First-principles data

We ran HSE06 on r2SCAN geometries on an O atom (bonded to 3 In; 3.16 Å from the defect) at interstitial H (charge -1; as H on metal; nearest metals In at 1.9 Å, In at 2.8 Å, In at 2.8 Å, In at 3.1 Å and In at 3.5 Å) in amorphous In$_{2}$O$_{3}$ (remark: such values missed their lab check; a learned potential made the glass; usually not the lowest form at this charge) and found that its C_Q (e²qQ/h) of ¹⁷O is 5.73 MHz.
When an O atom (bonded to 1 In and 2 Zn; 2.91 Å from the defect) at an O vacancy with one H 2.9 Å away (charge -1; as H on metal; the missing O was bonded to 1 Ga and 3 Zn; the metals nearest to the vacant site are Zn at 1.7 Å, Ga at 1.7 Å, Zn at 1.7 Å, Zn at 2.6 Å and Zn at 2.9 Å) in amorphous In-Ga-Zn-O (In:Ga:Zn = 1:3:6) is calculated with HSE06 on r2SCAN geometries (remark: such values missed their lab check; a learned potential made the glass; metals trap two of the electrons, and in HSE06 such forms are almost never as stable as charge +1), the C_Q (e²qQ/h) of ¹⁷O is 5.12 MHz.
When an O atom (bonded to 1 In, 1 Ga and 1 Zn; to 1 In, 1 Ga and 2 Zn without the defect; 2.39 Å from the defect) at interstitial H (charge -1; as a hydroxyl; nearest metals Zn at 2.3 Å, Zn at 2.4 Å, Ga at 2.5 Å, Ga at 2.6 Å and Zn at 2.7 Å) in amorphous In-Ga-Zn-O (In:Ga:Zn = 2:3:1) is calculated with HSE06 on r2SCAN geometries (remark: such values missed their lab check; a learned potential made the glass; metals trap two of the electrons, and in HSE06 such forms are almost never as stable as charge +1), the C_Q (e²qQ/h) of ¹⁷O is 5.58 MHz.
When an O atom (bonded to 3 In; 2.84 Å from the defect) at an O vacancy with one H 2.9 Å away (charge -1; as H on metal; the missing O was bonded to 2 In, 1 Ga and 1 Zn; the metals nearest to the vacant site are In at 1.4 Å, Ga at 1.7 Å, In at 2.5 Å, Zn at 2.5 Å and In at 3.6 Å) in amorphous In-Ga-Zn-O (In:Ga:Zn = 3:1:1) is calculated with LAK on r2SCAN geometries (remark: such values missed their lab check; a learned potential made the glass; metals trap two of the electrons, and in HSE06 such forms are almost never as stable as charge +1), the C_Q (e²qQ/h) of ¹⁷O is 4.92 MHz.
When an O atom (bonded to 3 Ga; 3.75 Å from the defect) at an O vacancy (charge +2; the missing O was bonded to 4 Ga; nearest metals Ga at 2.0 Å, Ga at 2.1 Å, Ga at 2.3 Å, Ga at 2.4 Å and Ga at 3.6 Å) in amorphous Ga-Zn oxide (Ga:Zn = 5:1) is calculated with LAK on r2SCAN geometries (remark: such values missed their lab check; a learned potential made the glass), the C_Q (e²qQ/h) of ¹⁷O is 4.97 MHz.
We ran r2SCAN on an O atom (bonded to 1 Ga and 3 Zn; 2.55 Å from the defect) (the higher in coupling of 2 such) at an O vacancy with one H 2.4 Å away (charge -1; as H on metal; the missing O was bonded to 4 Zn; the metals nearest to the vacant site are Zn at 1.6 Å, Zn at 1.6 Å, Zn at 1.8 Å, Zn at 2.3 Å and Zn at 3.2 Å) in amorphous GaZnO_x (Ga/Zn = 1/5) (remark: such values missed their lab check; a learned potential made the glass; the structure isn't a minimum in HSE06; it may ionize in a larger cell; metals trap two of the electrons, and in HSE06 such forms are almost never as stable as charge +1) and found that its C_Q (e²qQ/h) of ¹⁷O is 3.34 MHz and its quadrupolar asymmetry is 0.60.
We ran HSE06 on r2SCAN geometries on an O atom (bonded to 3 In and 1 Ga; 2.64 Å from the defect) at interstitial H (charge -1; as H on metal; nearest metals In at 1.8 Å, In at 2.0 Å, Ga at 2.7 Å, In at 3.5 Å and In at 3.6 Å) in amorphous InGaO_x (In/Ga = 2/1) (remark: such values missed their lab check; a learned potential made the glass; usually not the lowest form at this charge; includes a lasting rearrangement of the glass) and found that its C_Q (e²qQ/h) of ¹⁷O is 1.12 MHz.
We ran r2SCAN on an O atom (of a hydroxyl; neighbours Ga at 1.94 Å (which has 5 O), In at 2.31 Å (6 O); H at 0.968 Å; 0.97 Å from the defect) at interstitial H (charge +1; as a hydroxyl; nearest metals Ga at 2.4 Å, Ga at 2.6 Å, In at 2.8 Å, In at 3.1 Å and Zn at 3.3 Å) in amorphous InGaZnO4 of low density (5.24 g/cm³) (remark: such values missed their lab check; a learned potential made the glass; includes a lasting rearrangement of the glass) and found that its C_Q (e²qQ/h) of ¹⁷O is -6.77 MHz and its quadrupolar asymmetry is 0.84.
When an O atom (bonded to 1 In and 3 Zn; 2.93 Å from the defect) at interstitial H (charge -1; as H on metal; nearest metals Zn at 1.8 Å, In at 1.9 Å, In at 2.3 Å, Zn at 2.8 Å and Zn at 3.2 Å) in amorphous InZnO_x (In/Zn = 1/2) is calculated with LAK on r2SCAN geometries (remark: such values missed their lab check; a learned potential made the glass; usually not the lowest form at this charge; includes a lasting rearrangement of the glass; the sign means little, as η is near 1), the C_Q (e²qQ/h) of ¹⁷O is -1.17 MHz.
We ran LAK on r2SCAN geometries on an O atom (bonded to 3 In; 3.05 Å from the defect) at an O vacancy holding one H (charge +1; as H on metal; the missing O was bonded to 3 In and 1 Ga; nearest metals Ga at 1.9 Å, In at 2.3 Å, In at 2.5 Å, In at 2.8 Å and In at 3.5 Å) in amorphous In-Ga-Zn-O (In:Ga:Zn = 10:1:1) (remark: such values missed their lab check; a learned potential made the glass) and found that its C_Q (e²qQ/h) of ¹⁷O is 5.65 MHz.
When an O atom (bonded to 3 In and 1 Ga at 1.90 to 2.39 Å) in amorphous InGaO_x (In/Ga = 3/1) (quenched sample no. 8, free of defects) is calculated with HSE06 on r2SCAN geometries (remark: such values missed their lab check; a learned potential made the glass), the C_Q (e²qQ/h) of ¹⁷O is 2.58 MHz.
When an O atom (bonded to 4 In and 1 Zn; 3.71 Å from the defect) at interstitial H (charge -1; as a hydroxyl; nearest metals In at 2.6 Å, In at 2.8 Å, In at 2.8 Å, In at 2.8 Å and In at 3.2 Å) in amorphous InZnO_x (In/Zn = 2/1) is calculated with LAK on r2SCAN geometries (remark: such values missed their lab check; a learned potential made the glass; it may ionize in a larger cell; metals trap two of the electrons, and in HSE06 such forms are almost never as stable as charge +1; includes a lasting rearrangement of the glass), the C_Q (e²qQ/h) of ¹⁷O is 1.60 MHz.
When an O atom (bonded to 3 Ga; 3.65 Å from the defect) at an O vacancy holding two H (charge 0; as two H on metals; the missing O was bonded to 3 Ga; nearest metals Ga at 1.9 Å, Ga at 2.2 Å, Ga at 2.6 Å, Ga at 2.7 Å and Ga at 2.9 Å) in amorphous Ga2O3 is calculated with LAK on r2SCAN geometries (remark: such values missed their lab check; a learned potential made the glass), the C_Q (e²qQ/h) of ¹⁷O is 4.49 MHz.
When an O atom (bonded to 1 In and 2 Ga; 2.32 Å from the defect) at an O vacancy holding one H (charge +1; as H on metal; the missing O was bonded to 3 Ga; nearest metals Ga at 1.7 Å, Ga at 2.1 Å, Ga at 2.2 Å, Ga at 3.4 Å and Ga at 3.6 Å) in amorphous In-Ga oxide (In:Ga = 1:5) is calculated with HSE06 on r2SCAN geometries (remark: such values missed their lab check; a learned potential made the glass; the structure isn't a minimum in HSE06), the C_Q (e²qQ/h) of ¹⁷O is 6.03 MHz.
We ran LAK on r2SCAN geometries on an O atom (bonded to 2 Ga and 1 Zn; 3.47 Å from the defect) at an O vacancy holding one H (charge +1; as H on metal; the missing O was bonded to 2 Ga and 2 Zn; nearest metals Zn at 1.9 Å, Ga at 1.9 Å, Zn at 2.4 Å, Ga at 2.4 Å and Zn at 3.4 Å) in amorphous GaZnO_x (Ga/Zn = 2/1) (remark: such values missed their lab check; a learned potential made the glass) and found that its C_Q (e²qQ/h) of ¹⁷O is 4.68 MHz.
When an O atom (bonded to 1 In, 2 Ga and 1 Zn; to 1 In and 2 Ga without the defect; 3.09 Å from the defect) at an O vacancy with one H 2.2 Å away (charge -1; as H on metal; the missing O was bonded to 3 Ga; the metals nearest to the vacant site are Ga at 1.6 Å, Ga at 1.6 Å, Ga at 2.5 Å, Ga at 3.2 Å and Ga at 3.3 Å) in amorphous In-Ga-Zn-O (In:Ga:Zn = 1:3:2) is calculated with HSE06 on r2SCAN geometries (remark: such values missed their lab check; a learned potential made the glass; metals trap two of the electrons, and in HSE06 such forms are almost never as stable as charge +1), the C_Q (e²qQ/h) of ¹⁷O is 3.92 MHz.